Crystal & Space group & System & Method & Remark & Result \\
\hline
PbSiC$_2$ & P3m1, no. 156 & same cell size and shape as SnSiC$_2$ & GGA-PBEsol & - & min. optical phonon freq. at Γ (imag. as negative) 128.6 cm^-1 \\
MgCd2ZnO4 & Pm & - & RPBE & - & electron band mass 0.16 m_e \\
Ge$_3$C & P3m1, no. 156 & (10-10) plane strained biaxially by +2.4%, remaining dimensions unchanged & GGA-PBEsol & - & DOS near E$_F$ (about ±0.2 eV) 0.158 states/eV per atom; E$_{strain}$ 13.85 meV/atom; mean in-plane stress (negative in compression) 5.237 GPa \\
Pt$_3$Hg & Pm-3m, no. 221 & - & GGA-PBEsol & - & cell volume per atom 16.1 Å³ per atom \\
TlO$_4$Cl & F-43m, no. 216 & (001) biaxial strain, ε = +1.5% & LDA & doubtful & harmonic mean of the directional hole effective masses 2.215 m_e \\
ZnInAl & P4mm, no. 99 & - & GGA-PBEsol & - & DOS near E$_F$ (about ±0.2 eV) 0.363 states/eV per atom; single-crystal elastic constant C11 71.87 GPa; single-crystal elastic constant C12 41.97 GPa; single-crystal elastic constant C13 50.32 GPa; single-crystal elastic constant C33 109.9 GPa; single-crystal elastic constant C44 -1.82 GPa \\
NdV$_3$P$_3$ & Pmc2$_1$, no. 26 & - & GGA-PBE & - & unit-cell parameter a 3.551 Å; b lattice parameter 8.288 Å; c-axis lattice parameter 8.385 Å \\
TiC2O6 & C2 & - & SevenNet-l3i5 (machine-learned potential) & - & enthalpy of formation -1.60 eV atom⁻¹ \\
Cs$_2$CaH$_2$Cl$_2$ & P4/mmm, no. 123 & same cell size and shape as Rb$_2$CaH$_2$Cl$_2$ & LDA & - & electron band mass 1.19 m_e \\
LaSc$_4$InN$_6$ & C2/m, no. 12 & - & PET-OMAD-S (machine-learned potential) & - & cell volume per atom 12.6 Å³ per atom \\
HfSn$_3$O$_8$ & Pmmm, no. 47 & (010) biaxial strain, ε = +1.5% & HSE06@PBE & - & calculated minimum direct band gap 3.118 eV \\
Ca3NCl3 & Pm-3m & at 0.5 GPa & GGA-PBEsol & - & unit-cell parameter a 5.305 Å; ρ$_{calc}$ 2.675 g/cc; mean distance to the closest neighbouring atom 2.653 Å; shortest center-to-vertex distance in the Ca coordination polyhedron 2.653 Å; first-shell Ca bond distance (max.) 2.653 Å; volumetric change -0.893 % \\
ordered Ba$_{0.5}$Sr$_{0.5}$ZrO$_3$ & P4/mmm, no. 123 & +2.4% [001] uniaxial strain & GGA-PBEsol & - & E$_{strain}$ 6.949 meV/atom; stress along the uniaxial loading direction (positive for tension) 6.419 GPa \\
beryllium carbide & Fm-3m, no. 225 & - & GW (G0W0@LDA) & - & calculated energy gap 2.09 eV \\
bismuth sulfide & - & ultrathin sheet & r²SCAN & - & mean distance to the closest neighbouring atom 2.781 Å; thickness d from the bottommost to the topmost atom 6.607 Å; unit-cell parameter a 4.028 Å; mean first-shell distance ⟨R⟩ for the S site 2.858 Å \\
Ge9Si & R3m & - & Tersoff (force field) & - & B$_0$ 78 GPa \\
Mg$_5$ZnO$_6$ & P2/m, no. 10 & +0.75% shear, axes [001] and [100] & GGA-PBE & - & calculated minimum direct band gap 3.568 eV \\
ordered Na$_{0.5}$Li$_{0.5}$TaO$_3$ & Fm-3m, no. 225 & external pressure of 2.5 GPa & GGA-PBEsol & - & B$_0$ 220 GPa \\
LiPSe2 & Cm & - & GGA-PBEsol & - & cell volume per atom 19.3 Å³ per atom \\
Mo$_2$Ni & Fm-3m, no. 225 & external pressure of 3 GPa & LDA & - & cell volume per atom 14.8 Å³ per atom \\
ordered In$_{0.25}$Ga$_{0.25}$Al$_{0.5}$P & P3m1, no. 156 & (0001) biaxial strain, ε = +3% & GGA-PBEsol & - & unit-cell parameter a 4.039 Å; c-axis lattice parameter 12.75 Å; ρ$_{calc}$ 3.340 g/cc; mean distance to the closest neighbouring atom 2.401 Å; shortest center-to-vertex distance in the Al coordination polyhedron 2.368 Å; first-shell Al bond distance (max.) 2.439 Å \\
ordered Si$_{0.5}$Sn$_{0.5}$ & F-43m, no. 216 & - & GFN1-xTB (tight binding) & - & E − E(I-4m2) 279.4 meV/atom \\
WNbC & P3m1, no. 156 & - & GGA-PBEsol & - & enthalpy of formation -0.36 eV atom⁻¹ \\
NiMnO3 & R3 & - & PET-OMat-S (machine-learned potential) & - & cell volume per atom 9.9 Å³ per atom \\